Simulation summary

FeO6Sb2Sc (R3m, #160) by MACE-MPA-0 (machine-learned potential) => lowest ω_opt(Γ) (< 0 if imaginary) 42.10 1/cm
Al3N7Sc4 (R3m, #160) by MACE-MPA-0 (machine-learned potential) => lowest ω_opt(Γ) (< 0 if imaginary) 92.88 1/cm
Pb3Zr2S7 (I4/mmm) by PBE => lowest ω_opt(Γ) (< 0 if imaginary) -99.80 1/cm
CuZnO2 (P3m1) by MACE-MPA-0 (machine-learned potential) => lowest ω_opt(Γ) (< 0 if imaginary) 35.57 1/cm
Al3As2P (I-4m2, #119) by PET-OMAD-S (machine-learned potential) => lowest ω_opt(Γ) (< 0 if imaginary) 83.19 1/cm
AlCo (R-3m, #166) by EAM (force field) (remark: doubtful: it relaxed to a cell whose proportions differ from the given one's by over 8%) => lowest ω_opt(Γ) (< 0 if imaginary) 136.3 1/cm
scandium tantalate (Cmmm, #65) by MACE-MPA-0 (machine-learned potential) => lowest ω_opt(Γ) (< 0 if imaginary) 16.17 1/cm
SrHgPBr (Pmm2), -1% uniaxial strain along [010] by PBE+D3(BJ) => lowest ω_opt(Γ) (< 0 if imaginary) 42.20 1/cm
Au4CsSe3 (P4/mmm, #123) by PET-OMAD-S (machine-learned potential) => lowest ω_opt(Γ) (< 0 if imaginary) -61.30 1/cm
HfO8V3 (Immm, #71) by PBE => lowest ω_opt(Γ) (< 0 if imaginary) -95.68 1/cm
HgSiCS (P3m1) by MACE-MPA-0 (machine-learned potential) (remark: doubtful: it relaxed to a cell whose proportions differ from the given one's by over 8%) => lowest ω_opt(Γ) (< 0 if imaginary) 41.94 1/cm
BaHf2S6Sr (P-6m2, #187) by MACE-MPA-0 (machine-learned potential) => lowest ω_opt(Γ) (< 0 if imaginary) -101.1 1/cm